Simulation summary

compound & system & theory & remark & bonded O–C distance [Å] & bonded O–Zr distance [Å] & height above the topmost non-hydrogen atom of the adsorbate-free surface [Å] \\
\hline
α-cristobalite SiO2(101) surface with 4.9 single silanol groups per nm² & O atom (bonded to C and Zr; one of 4 alike) of intact adsorbed Zr(OiPr)4, adsorbate coverage of 0.61 per nm² & r2SCAN+rVV10 & at best metastable, as a reacted form is lower & 1.41 & 1.93 & 4.0 \\